{"formula": "GeO₈SiZr₂", "sg": "Pmmm", "xc": "DFT-LDA", "average electron effective mass [mₑ]": 0.32}
{"formula": "CdSe", "sg": "P6₃/mmc", "xc": "PET-OMat-S (machine-learned potential)", "lowest zone-centre optic mode frequency (negative when imaginary) [cm^-1]": 53.38}
{"formula": "Cs₂RbSe₈Ta", "sg": "I4̄2m", "xc": "DFT (PBE)", "direction-averaged hole mass m_h (harmonic mean) [mₑ]": 1.110}
{"formula": "C₄GeSi₄Sn", "sg": "P3m1", "case": "at p = 4 GPa", "xc": "rev-vdW-DF2", "ΔV/V_0 [%]": -4.069}